- Rb4ZnSb2 [R-3m]: r2SCAN+rVV10 Rb RMS displacement per axis at 0 K 0.062 Å, Zn RMS displacement per axis at 0 K 0.056 Å, Sb RMS displacement per axis at 0 K 0.051 Å
- O14P4SrV2 [P-1, triclinic]: r2SCAN+U bulk modulus B 65 GPa